Simulation summary

We ran rev-vdW-DF2 on neutral Ta on the Mo site (Ta_Mo) in TaMoS₄ (P6̄m2, no. 187) (24-atom cell, from the pure elements) and found that its E_f is -0.54 eV. We ran PET-OMAD-S (machine-learned potential) on the neutral Sc vacancy (V_Sc) in ScHfN (P3m1, no. 156) (27-atom cell, from the pure elements) and found that its E_f is 3.30 eV. When a neutral Li interstitial defect (Liᵢ) in PbGe₂Br₆ (R3̄m, no. 166) (36-atom cell, from the pure elements) is calculated with HSE (remark: doubtful: it includes the strain energy of another functional's geometry), the E_f is -0.32 eV. When the neutral Te vacancy (V_Te) (next to 2 Mn and 4 Sn) in MnSn₄Te₅ (I4, no. 79) (30-atom cell, from the pure elements) is calculated with GGA-PBEsol (remark: not the ground state), the E_f is 2.08 eV. When a neutral Cd vacancy (site 2 of 4) in Cd4SnS3Te2 (Cm) (30-atom cell, from the pure elements) is calculated with PET-OMat-S (machine-learned potential), the E_f is 0.76 eV. We ran HSE on neutral vanadium on the Mn site in TiV₂Mn (Immm, no. 71) (36-atom cell, from the pure elements) (remark: doubtful: it includes the strain energy of another functional's geometry) and found that its E_f is -0.53 eV. We ran WC on the neutral Pt vacancy (V_Pt) in La₃Pt₂Si₄ (C2/m, no. 12) (27-atom cell, from the pure elements) (remark: doubtful: it includes the strain energy of another functional's geometry) and found that its E_f is 3.04 eV. We ran GGA-PBEsol on the neutral Ba vacancy (V_Ba) in Ba₂Pd₄GaSb₃ (P4̄m2, no. 115) (30-atom cell, from the pure elements) and found that its E_f is 3.80 eV. We ran HSE on the neutral Si vacancy (V_Si) (next to 2 Ge and 2 Si) in SiGe (P2₁/m, no. 11) (48-atom cell, Ge-rich) (remark: doubtful: it includes the strain energy of another functional's geometry) and found that its E_f is 3.21 eV. We ran r²SCAN on the neutral O self-interstitial (Oᵢ) in perovskite LaZrNO₂ (40-atom cell, from the pure elements) and found that its E_f is -1.13 eV. When the neutral P self-interstitial (Pᵢ) in TaNbMo₅P₇ (P3m1, no. 156) (42-atom cell, from the pure elements) is calculated with GGA-PBEsol, the E_f is 4.97 eV. When the neutral Sb vacancy (V_Sb) (site 1 of 8) in InGa₅Al₂Sb₈ (P1, no. 1) (32-atom cell, from the pure elements) is calculated with SOGGA (remark: doubtful: it includes the strain energy of another functional's geometry), the E_f is 2.76 eV. When the neutral Hf vacancy (V_Hf) (site 1 of 3) in Hf₅Te₈ (C2/m, no. 12) (26-atom cell, Hf-rich) is calculated with OFR2 (remark: doubtful: it includes the strain energy of another functional's geometry), the E_f is 0.39 eV. When a neutral Se-on-Pb antisite in PbCd3SSe3 (Pmm2) (32-atom cell, from the pure elements) is calculated with PET-OMAD-S (machine-learned potential), the E_f is 1.19 eV. When the neutral I vacancy (V_I) in RbGeBr₂I (P2₁/m, no. 11) (30-atom cell, from the pure elements) is calculated with LDA (remark: doubtful: it includes the strain energy of another functional's geometry), the E_f is 2.74 eV. We ran HSE on a neutral Ga-on-C antisite in TiMo2GaC2 (P63/mmc) (48-atom cell, from the pure elements) (remark: doubtful: it includes the strain energy of another functional's geometry) and found that its E_f is 4.33 eV.